First-principles data

- perovskite SrTiO3, (111) film at 0% biaxial strain, space group R3c, pseudocubic axes a ≤ b ≤ c: r²SCAN+rVV10 (remark: this method missed its lab check; functionals disagree on whether it's polar; the cell is polar, so this may be a frozen ferroelectric's response; its symmetry isn't settled; r2SCAN+rVV10 missed a lab check of how strain shifts anatase's soft mode; omits the quantum motion that keeps real SrTiO3 non-polar) ω_soft (E ∥ a) 18 1/cm, soft-mode frequency along the b axis 18 1/cm, frequency of the soft mode polarized along c 18 1/cm, a-axis soft-mode contribution normalized to the a-axis ionic dielectric constant 0.34, fraction of the b-axis ionic permittivity due to the soft mode 0.38, c-axis soft-mode contribution normalized to the c-axis ionic dielectric constant 0.38
- Mg-substituted rutile TiO2 (8-f.u. supercell, 1 Mg_Ti, 1 oxygen vacancy), most stable configuration found, (001)-oriented film, -2% in-plane biaxial strain, Cm symmetry, axes of the ideal rutile cell, a ≤ b: DFT (PBEsol) (remark: the same calculation in r2SCAN+rVV10 missed its lab check; the cell is polar, so this may be a frozen ferroelectric's response; r2SCAN+rVV10 missed a lab check of how strain shifts anatase's soft mode; undoped rutile TiO2 comes out much too soft) ω_soft (E ∥ a) 29 1/cm, soft-mode frequency along the b axis 29 1/cm, frequency of the soft mode polarized along c 91 1/cm, a-axis soft-mode contribution normalized to the a-axis ionic dielectric constant 0.32, fraction of the b-axis ionic permittivity due to the soft mode 0.32, c-axis soft-mode contribution normalized to the c-axis ionic dielectric constant 0.15